DFT results

Calculations on the Li–vacancy complex (Li_Ga–V_O) in monoclinic Ga2O3 (charge +2, spin 1, on the Ga site with 4 O at a mean 1.84 Å and the O site with 3 Ga at a mean 1.91 Å, about Cs symmetry, nucleus: Li with 3 O at 1.76 to 1.84 Å, part of the defect, 1.84 Å from the atom with the most spin) with r²SCAN on HSE06 geometries yield an isotropic HFCC of ⁷Li of -5.37 MHz, an anisotropic ⁷Li hyperfine constant b (A∥ = a + 2b) of 1.70 MHz, an e²qQ/h for ⁷Li of -0.42 MHz and a ∫(ρ↑ − ρ↓) dV over the atom's Voronoi cell of -0.008 electrons.